Simulation summary

Task: estimate the DFT-r2SCAN result for PbAl2Si2O8 (P-3, trigonal).
Answer: net spin moment 0.00 Bohr magnetons per atom

Q: What does DFT-r2SCAN give for CuSi2N3 (Cc, monoclinic)?
A: The net spin moment is 0.00 Bohr magnetons per atom.

Q: What does DFT-r2SCAN give for the (210) face of TmRhGe (Pnma, orthorhombic)?
A: The surface energy per unit area is 1.52 J/m2.

Q: What does DFT-r2SCAN give for Hf2ReRh (Fm-3m)?
A: The calculated band gap is 0.00 eV.

Q: What does r2SCAN+U+rVV10 give for (VO)2(SO4)2·H2O (P-1, triclinic)?
A: The volumetric mass density is 2.79 g/cc and the energy above the lowest-energy combination of other phases is 31 meV/atom.

Task: estimate the DFT-r2SCAN result for YSnTe3 (R3m, rhombohedral).
Answer: formation energy per atom -0.89 eV atom⁻¹

Task: estimate the r2SCANh result for Ca23InPaW7O48 (P-1).
Answer: formation energy per atom -3.05 eV atom⁻¹

Task: estimate the HSE06+D3 result for LaMgNTe (R3m).
Answer: calculated direct band gap 3.11 eV, volumetric mass density 5.49 g/cc and energy above the lowest-energy combination of other phases 127 meV/atom